DFT results

compound; system; functional; remark; quadrupole coupling eQVzz/h of ⁹¹Zr [MHz]
monoclinic zirconia; complex formed by Nb replacing Zr and a native O interstitial, charge -2, spin 1/2, about C1 symmetry, nucleus: Zr with 8 O at 2.08 to 2.52 Å, 3.39 Å from the atom with the most spin; DD-PBE0 on HSE06 geometries; not checked against measurements; 36.5